First-principles data

manganese on the Si sublattice at the Σ11 (113)[1-10] symmetric tilt grain boundary in fluorite CoSi2, 2.13 solutes per nm² of boundary
functional: LDA + Landauer transport
remark: the same calculation in r2SCAN missed its lab check on pure metals' clean boundaries; what a magnetic solute adds depends strongly on the functional; may not be converged
Δγ_GB (specific resistance change from the clean GB): -0.37 fΩ m²
resistance-area product: 1.48 fΩ m²
R̄: 54.6 %
Landauer G/A: 0.3687 ×10¹⁵ S/m²

bare Ru(0001), reaction HfCl4 → HfCl3* + Cl* at a full inhibitor layer of 1,3-dimethylimidazol-2-ylidene (bound by IMe → C5H7N2* + ½ H2; 3.8 per nm²), 1.57 nm² cell, gas at 10 Pa
functional: transition-state theory on r²SCAN+rVV10
remark: not checked against measurements; an unconfirmed saddle; with estimated vibrations
k_B T² d ln k/dT for the reaction from the adsorbed state at 250 °C: 1.75 eV
log₁₀ of the Arrhenius prefactor for the surface reaction starting from the adsorbed state, in s⁻¹, at 250 °C: 12.0
log10 of the forward rate constant from the adsorbed state (s⁻¹) at 250 °C: -4.8
log10 of the reverse rate constant in s⁻¹ at 250 °C: 6.3
log₁₀ of the forward reaction rate per surface site (s⁻¹) at 250 °C, back reaction ignored: -13.3

TS1 for cleavage of the Si–N bond of Si(NH2)3–NH2 (silicon nitride cluster model) by aqueous HF, 3 further explicit waters, etchant at 1 mol/L, associative path; at this point: Si-F forms
functional: B3LYP-D4/C-PCM
interatomic distance r(Si-N) for the bond to the departing group: 1.872 Å
unsigned wavenumber of the imaginary mode: 156 1/cm
silicon–fluorine separation along the forming bond: 2.308 Å
∠(forming bond, bond to LG): 74 deg

vacancy-compensated Mg-doped Pca2₁ HfO2, Mg on 3.12% of cation sites and vacancies on 1.56% of O sites, epitaxially strained to the (001) plane of the polar phase at 0% biaxial strain, in its own lowest-energy orientation, single Hf31MgO63 SQS
functional: LDA
remark: not checked against measurements
relative energy (polar Pca2_1 film = 0): 0.0 meV per formula unit